When a neutral vacant gallium site in tetragonal Ba3GaO5 (I4/mcm) (supercell of 36 atoms) is calculated with OFR2, the average DOS within approximately ±0.4 eV of the Fermi level is 0.759 states/eV per atom. We ran HSE06 on a neutral silver-on-rhodium antisite defect in tetragonal Ca2RhAgN (P4/mmm) (supercell of 30 atoms) and found that its average DOS within approximately ±0.4 eV of the Fermi level is 0.307 states/eV per atom. We ran HSE06 on gold on the platinum site (site 1 of 2) in D024 TiPt3 (P6_3/mmc) (Au doping level: 2.78%) and found that its average DOS within approximately ±0.4 eV of the Fermi level is 0.271 states/eV per atom. We ran GFN1-xTB (tight binding) on monoclinic ZrW2MoSe5S3 (Pm) (remark: doubtful: it relaxed to a cell whose proportions differ from the given one's by over 8%) and found that its average DOS within approximately ±0.4 eV of the Fermi level is 0.344 states/eV per atom and its energy relative to the composition-weighted average of ZrW2MoS8 and ZrW2MoSe8 in their Pmm2 forms is 5.358 meV atom⁻¹. When SrNb6Sn6 (P6/mmm) is calculated with r2SCAN, the average DOS within approximately ±0.4 eV of the Fermi level is 0.513 states/eV per atom. When MnNi3Zn2 (P-3m1) is calculated with PBEsol, the average DOS within approximately ±0.4 eV of the Fermi level is 0.563 states/eV per atom, the spin polarization ratio near the Fermi energy is -16.13 %, the stiffness matrix element C11 is 299.1 GPa, the stiffness matrix element C12 is 134.5 GPa, the stiffness matrix element C13 is 88.57 GPa and the stiffness matrix element C33 is 343.1 GPa. When titanium on the hafnium site in AlB2-type hafnium diboride (sublattice concentration 1/8) is calculated with TM, the average DOS within approximately ±0.4 eV of the Fermi level is 0.109 states/eV per atom. When Al substituting for Ge in Y2AgGe2 (P4/mbm) (1 in 12) is calculated with SG4, the average DOS within approximately ±0.4 eV of the Fermi level is 0.498 states/eV per atom. When Hf3Zr3TiN7 (I4mm) is calculated with optB88-vdW, the average DOS within approximately ±0.4 eV of the Fermi level is 0.346 states/eV per atom. We ran OFR2 on ScZr5Ru4 (P4/mmm) and found that its average DOS within approximately ±0.4 eV of the Fermi level is 0.769 states/eV per atom. When silver on the bismuth site in hexagonal Ti6ZnBi (P-6m2) (sublattice concentration 1/6) is calculated with r2SCAN+SOC (remark: doubtful: the average over energy may be far from the value at the Fermi level itself, and can even change the other way), the average DOS within approximately ±0.4 eV of the Fermi level is 1.087 states/eV per atom. We ran HSE06+D3(BJ) on bromine on the sulfur site (site 2 of 7) in monoclinic Nb2Mo2S7Se (Pm) (sublattice concentration 1/14) and found that its average DOS within approximately ±0.4 eV of the Fermi level is 0.249 states/eV per atom.